Calculations on Zn substituting for Ag (next to 12 Ag) in RhAg7 (Fm-3m) (3.57% Zn) with SOGGA yield a D(E) averaged from about 0.4 eV below to about 0.4 eV above EF of 0.429 states/eV per atom.